First-principles data

According to r2SCAN+rVV10, interstitial H in Al2SbAs (I-42d) has a binding energy of a single interstitial H atom of -1.51 eV, a lattice volume expansion due to a single hydrogen interstitial of 1.2 Å³ and a change in total magnetic moment of the cell on adding one H atom of 0.00 μ_B. At the r2SCAN+rVV10 level, AgAlSiTe4 (I-4) shows a cell volume per atom of 30.4 Å^3/atom.